Crystal & Space group & System & Theory & Remark & Isotropic part of the ²⁵Mg hyperfine tensor [MHz] & b(²⁵Mg) = (A∥ − a)/2 [MHz] \\
\hline
MgO & Fm-3m, no. 225 & substitutional iron impurity at the magnesium site, charge +2, spin 2, about D4h symmetry, nucleus: Mg with 6 O at 2.06 to 2.14 Å, 3.01 Å from the atom with the most spin, mean of 4 alike & PBEsol on HSE06 geometries & the isotropic part lacks core polarization & -0.41 & -0.20 \\